| formula | symmetry | case | functional | remark | result | expt. |
|---|---|---|---|---|---|---|
| GdGaAl<sub>3</sub> | I4mm | - | PBEsol | - | V/N 19.2 Å³ per atom | - |
| Au<sub>3</sub>ZnGa<sub>2</sub> | P4/mmm | - | PBEsol | - | bulk modulus 117 GPa | - |
| hexagonal diamond elemental silicon | P6<sub>3</sub>/mmc | +3% biaxial strain parallel to (10-10) | HSE06 | - | calculated lowest direct band-gap energy E<sub>dir</sub> 1.551 eV | unstrained Si (Fd-3m): smallest direct gap = 3.48 eV |
| In<sub>4</sub>AlP<sub>4</sub>As | Imm2 | +1.5% biaxial strain parallel to (010) | PBEsol | - | V/N 25.3 Å³ per atom | - |
| Ta<sub>2</sub>CSn | R-3m | - | MACE-MPA-0 (machine-learned potential) | - | polycrystalline shear modulus in the Voigt-Reuss-Hill approximation 80.52 GPa; isotropic Young's modulus in the Voigt–Reuss–Hill (VRH) scheme 210.7 GPa; second-order elastic constant C<sub>11</sub> 314.6 GPa; second-order elastic constant C<sub>12</sub> 131.1 GPa; second-order elastic constant C<sub>13</sub> 113.2 GPa; second-order elastic constant C<sub>33</sub> 303.9 GPa | - |
| Ca<sub>3</sub>S<sub>2</sub>Te | P-3m1 | -2.25% biaxial strain parallel to (0001) | DD-r2SCANH | - | calculated band gap 2.24 eV | - |
| Ta<sub>5</sub>Pd | P4/mmm | - | r2SCAN | - | ρλ along the c-axis 15.04 10⁻¹⁶ Ω m² | - |
| Ag<sub>2</sub>ZnSiTe<sub>4</sub> | I-42m | - | HSE06 | - | calculated lowest direct band-gap energy E<sub>dir</sub> 0.922 eV | - |
| ZrW2SSe5 | P3m1 | - | r2SCAN | doubtful: it includes the strain energy of another functional's geometry | enthalpy of formation -0.72 eV per atom | - |
| MoGeSi | C2/c | - | HISS | - | calculated band gap 0.00 eV | - |
| Na<sub>2</sub>YBiTe<sub>4</sub> | P2/m | -2% biaxial strain parallel to (100) | PBEsol | - | V/N 30.7 Å³ per atom | - |
| Cd<sub>4</sub>HgZnS<sub>6</sub> | P3m1 | - | PBEsol | doubtful | mean high-frequency relative permittivity 7.015; static refractive index n(0) averaged over directions 2.649 | - |